First-principles data

Q: What does DFT-r2SCAN give for a (100) slab of Mn4RhCo3 intermetallic (I4/mmm, No. 139) (d_slab = 8.1 Å)?
A: The γ_surf is 2.23 J/m^2.

Task: estimate the PET-OMat-S (machine-learned potential) result for the CrAsTe (001) surface (P2_13, No. 198) (d_slab = 6.3 Å).
Answer: γ_surf 0.44 J/m^2